First-principles data

clean (101̄0) surface of AlN, surface N atom (bonded to 4 Al; 0.1 Å below the adsorbate-free surface's top heavy atom) beside reacted MoF6 (split into F4Mo (on Al and N) and 2 × F (on Al)), θ = 1.08 nm⁻² by r²SCAN on r²SCAN+rVV10 geometries (remark: other products may be lower) => Bader charge of N (ground state) -2.38 e, Bader charge of N (with the core hole, counting its charge) -1.75 e
hexagonal GaN, Be_{Ga}-Hᵢ associate, charge 0, atom: N with 1 H at 1.01 Å and 3 Ga at 1.94 Å, 1.0 Å from the defect by r2SCAN meta-GGA => Bader charge of N (ground state) -1.47 e, change in the Bader charge of N (from the perfect crystal) 0.14 e